First-principles data

orthorhombic OsGa2 in Fddd, temperature: 300 / Boltzmann equation in PET-MAD, on a structure that the potential relaxed and DFT didn't / off-diagonal share of the lattice thermal conductivity at 300 K in an MLIP-based BTE calculation 3.04 % / four-phonon scattering fraction for heat-carrying phonons at 300 K (BTE, MLIP) 6.6 % / phonon mean free path at 50% cumulative lattice thermal conductivity at 300 K (BTE, machine-learning potential) 26.6 nm / κL along a at 300 K (MLIP, BTE) 6.80 W/m·K / κph,b (300 K, MLIP + BTE) 8.27 W/m·K / lattice thermal conductivity along the c axis at 300 K (BTE, MLIP) 10.17 W/m·K